formula; symmetry; system; method; remark; result; experimental value
Hf₄NbC₄; I4/m; -2% biaxial strain parallel to (001); PET-MAD-S 1.6 (machine-learned potential); -; "E_strained − E_unstrained 16.46 meV atom⁻¹; mean biaxial stress (tension positive) -10.29 GPa"; -
CrMnCo₄Al₂; P4/mmm; -; HSE06; doubtful: the cell isn't fully relaxed; "density of states within about 0.2 eV of the Fermi energy 0.538 states/eV per atom; spin polarization ratio near the Fermi energy -31.97 %; max. atomic spin moment m_s 3.723 μB"; -
RbCuInF₆; P3̄1m; -; r2SCAN; -; "mass density 3.982 g/cm^3; avg. NN distance r_NN 2.130 Å; lattice parameter along the a axis 5.625 Å; unit cell dimension c 11.50 Å"; -
NbRu₂Cu; P4/mmm; -; optB88-vdW; doubtful: it includes the strain energy of another functional's geometry; ΔH_f -0.08 eV per atom; -
C3H6N8; P-1; +2% biaxial strain in the (001) plane; rVV10; -; "E_strained − E_unstrained 0.956 meV atom⁻¹; mean biaxial stress (tension positive) 0.851 GPa"; -
C₁₀H₁₂N₂O₈Te₂; P1̄; -; rVV10; without LO-TO splitting; ω_max(Γ) 3143 cm⁻¹; -
MgV₅O₁₂; C2; under uniaxial strain of +2% in the [100] direction, other dimensions fixed; HSE12s; -; calculated E_g 1.81 eV; -
Pd₈Ag₃; C2/m; keeping the Pd₈Cu₃ lattice; PBEsol; -; density of states within about 0.4 eV of the Fermi energy 1.137 states/eV per atom; -
PoBiBr; P3m1; uniaxial strain ε = +3% along [112̄0]; HSE06+D3; -; "strong-absorption edge at α = 10 × 10⁴ cm⁻¹ 2.155 eV; reflectance (589 nm) 35.93 %; refractive index at a wavelength of 589 nm 3.945; 589 nm extinction coefficient 0.421; refractive index at a wavelength of 193 nm 0.621; 193 nm extinction coefficient 1.623"; -
NaLuAg₂Cl₆; R3; at a pressure of 6 GPa; HSE06; -; calculated lowest direct band-gap energy E_dir 4.661 eV; -
NaUO₄; R3̄m; (0001) in-plane biaxial strain of +3.6%, no out-of-plane cell relaxation; r2SCAN; -; lowest zone-center optical phonon frequency (negative if imaginary) 95.56 cm⁻¹; -
Sn₃S₄Se₂; -; 2D slab, both in-plane lattice constants changed by +1.5%; HSE06@PBE; -; calculated lowest direct band-gap energy E_dir 1.778 eV; -
ZrNb₂WC₄; R3m; -; r2SCAN; -; B_0 307 GPa; -
In2PbZrO6; R3; on the lattice of Sc2PbZrO6; r2SCAN; -; "strong-absorption edge at α = 10 × 10⁴ cm⁻¹ 3.552 eV; reflectance (589 nm) 15.69 %; refractive index at a wavelength of 589 nm 2.312; 589 nm extinction coefficient 0.000; refractive index at a wavelength of 193 nm 2.383; 193 nm extinction coefficient 1.265"; -
Mn₂N; P3̄1m; -; r²SCAN+rVV10; -; "density of states within about 0.2 eV of the Fermi energy 0.384 states/eV per atom; spin polarization ratio near the Fermi energy -6.14 %; max. atomic spin moment m_s 2.499 μB"; Mn2N (orthorhombic, Pbcn): ordered moment = 1.6 μB (for Mn, 120 K)
KNa₂VSe₄; I4̄2m; -; rSCAN; -; electron band mass 1.06 m_e; -
CoCu; Pm-3m; at 10 GPa; PBEsol; -; total magnetic moment per atom 0.71 μB per atom; -
YHfNi2; P4/mmm; -; SOGGA; -; V/N 16.9 Å³ per atom; -
stannite-type Cu₂HgSnTe₄; -; (100) in-plane biaxial strain of +3%, no out-of-plane cell relaxation; HSE06; -; calculated E_g 0.16 eV; -
CdPbSeTe; P4/nmm; at a pressure of 4 GPa; WC; -; V/N 26.6 Å³ per atom; -
WPtNi₂Al₄; R3m; under uniaxial strain of +2.25% in the [112̄0] direction, other dimensions fixed; r2SCAN; -; "density of states within about 0.2 eV of the Fermi energy 0.536 states/eV per atom; E_strained − E_unstrained 5.992 meV atom⁻¹; σ (uniaxial, tension positive) 6.198 GPa"; -
Ba₂GaSb₂; Cmc2₁; -; PBEsol; -; ΔH_f -0.78 eV per atom; -
SmInTeSe; R3m; -; PBEsol+SOC; -; total magnetic moment per atom 1.35 μB per atom; -
K₂Ti₄O₉; C2/m; uniaxial strain ε = +2.4% along [010]; r2SCAN; -; electron band mass 2.87 m_e; -